Simulation summary

## the reaction cyclo[CCHCHCHCHCH]* → cyclo[CCCHCHCHCH]* + H* on Ir(100)
optB88-vdW//rev-vdW-DF2 results
remark: not checked against measurements
reaction energy relative to isolated adsorbed species, without coadsorbate interactions: -0.32 eV